Computed values

According to DFT (r2SCAN), tetragonal Zn4MgSr2Si3 (P-4m2, #115) has a plasma frequency ωp of 3.66 eV, a root mean square (RMS) electron velocity on the Fermi surface of 6.63 ×10⁵ m/s, a ρ0λ product of 26.5 ×10⁻¹⁶ Ω m², a lowest Drude plasma frequency of 1.41 eV, a maximum plasma frequency of 4.37 eV and a figure of merit ρλ along the optimal transport axis of 18.9 ×10⁻¹⁶ Ω m².